Simulation summary

α-AlF3(01-12) at its sixfold-coordinated site, reaction Al(OiPr)3* → Al vacancy + Al(OiPr)3(g) at a top Al atom (originally bonded to 6 F), surface area of 1.92 nm² per cell
functional: r2SCAN+rVV10
remark: not checked against measurements; a state may be metastable
ΔE_des of the etch product: 5.68 eV